First-principles data

compound, case, theory, remark, quadrupole coupling C_Q of ¹⁷O [MHz]
a-InGaZnO4, "O atom (bonded to 1 In, 1 Ga and 1 Zn; 2.82 Å from the defect) at interstitial H (charge -1; as a hydroxyl; nearest metals Zn at 2.4 Å, Ga at 2.5 Å, Ga at 2.5 Å, In at 2.7 Å and Zn at 3.2 Å)", HSE06 on r²SCAN geometries, "such values missed their lab check; a learned potential made the glass; metals trap two of the electrons, and in HSE06 such forms are almost never as stable as charge +1; includes a lasting rearrangement of the glass", 5.33